First-principles data

Formula & Space group & System & Theory & Remark & Result \\
\hline
gas-phase O$_2$CH elimination from GeCl$_3$(O$_2$CH)⁻ yielding GeCl$_3$⁻ & - & - & ωB97M-V//ωB97X-D3(BJ) & not checked against measurements & 0 K dissociation energy 1.91 eV \\
clean (11$\bar{2}$0) surface of AlN & - & neutral Y atom on Al's site, 1.07 nm² supercell & r2SCAN+rVV10 & its k-points omit Γ, so the gap may be too wide & computed gap of the thin slab with its surface states (with Y in the top atomic layer) 3.53 eV; computed gap of the thin slab with its surface states (with Y in the second atomic layer) 3.67 eV \\
Al(CH$_3$)$_3$F* + TiF$_3$* -> Al(CH$_3$)$_2$F* + Ti(CH$_3$)F$_3$* on γ-TiAl(110) with Al termination & - & - & RPBE//rev-vdW-DF2 & this method puts whole depositions too far uphill; may include the slab's own magnetism & ΔE of reaction with adsorbates at infinite separation -0.67 eV \\
aqueous [MoO2F3(H2O)]⁻ & - & distorted octahedral, singlet & B3LYP-D4/C-PCM with no outer waters & - & bond distance d(O–H) for the H with the most positive atomic charge 0.971 angstrom; zero-point vibrational energy 95.7 kJ mol⁻¹; CN of Mo 6 \\
surface reaction CH$_3$C(CH)CHC(CH$_2$)CH$_2$* + O* ⟶ CH$_3$C(C)CHC(CH$_2$)CH$_2$* + OH* on the Ru(10$\bar{1}$5) slab & - & - & harmonic transition-state theory on optB88-vdW//rev-vdW-DF2 & the same calculation in rev-vdW-DF2 missed its lab check on barriers & log₁₀(k$_1$/s⁻¹), forward step, per site with θ = 1 for each adsorbed reactant, T = 200 °C 1.9; log₁₀(k$_1$/s⁻¹), forward step, per site with θ = 1 for each adsorbed reactant, T = 300 °C 3.8; log₁₀(k$_1$/s⁻¹), forward step, per site with θ = 1 for each adsorbed reactant, T = 400 °C 5.2; log10 of the backward rate constant in site⁻¹ s⁻¹ at 300 °C and unit coverages 1.8 \\
Cu(100) with 3.9 F per nm² on its terrace & - & etch step *CuF + *F → CuF2(g) (the Cu is an adatom, and takes F from the terrace), 1.01 nm² cell & RPBE//r2SCAN+rVV10 & not checked against measurements; the open-shell product is less sure & ΔE$_{rxn}$ (to separated products) 1.77 eV; product desorption energy 2.13 eV \\
interstitial H in amorphous In-Ga-Zn oxide (In:Ga:Zn = 10:1:1) & - & charge +1, as a hydroxyl whose O is bonded to In at 2.24 Å, In at 2.28 Å, In at 2.36 Å, with the next O 2.29 Å from H & r²SCAN & a learned potential made the glass; this method's wavenumbers just missed their lab check & harmonic ν(O-H) 3621 1/cm; O–H bond length 0.974 angstrom; QTAIM charge of H 0.59 e \\
B-diniobium pentoxide & C2/c & As$_\text{Nb}$ center & r²SCAN & - & Q$_{Bader}$(As), q = +4 2.85 e; Q$_{Bader}$(As), q = 0 2.90 e; Q$_{Bader}$(As), q = -2 1.97 e \\
O$_2$ adsorbed on the Rh (211) facet & - & - & r2SCAN+rVV10//rev-vdW-DF2 & the same calculation in rev-vdW-DF2 missed its lab check on binding energies; some starts fell apart, so it may be short-lived; the slab's lower magnetic state isn't used & harmonic Gibbs free energy of adsorption at 10 Pa and 200 °C -0.94 eV; harmonic Gibbs free energy of adsorption at 10 Pa and 300 °C -0.70 eV; harmonic Gibbs free energy of adsorption at 10 Pa and 400 °C -0.45 eV \\
monoclinic silver metaniobate (AgNbO$_3$) & P2$_1$/c & - & LDA & the same calculation in r2SCAN+rVV10 missed its lab check & ε$_s$ (at 0 K) 68.0 \\
InP (F-43m) with Si replacing 3.7% of the In atoms (7.3×10²⁰ cm⁻³) & - & without spin-orbit coupling, r2SCAN+rVV10 cell size and shape kept as before doping, periodically spaced neutral dopants & HSE06 on r2SCAN geometries & not checked against measurements; the sampled k-points may miss some valleys & E$_F$ − E$_C$ (undoped host with the same number of electrons in jellium) 1.020 eV \\
otherwise H-covered Si(001)-2×1 with rebonded SB steps & - & reaction Si2Cl6(g) → Si2Cl5* + Cl* (dissociative adsorption) at two neighbouring rebonded atoms at a step's foot (bare Si and bare Si), 4.73 nm² cell & RPBE//r2SCAN+rVV10 & not checked against measurements & precursor-state adsorption energy before reaction (negative = bound) 0.12 eV; energy of the product relative to the separated reactants -1.63 eV \\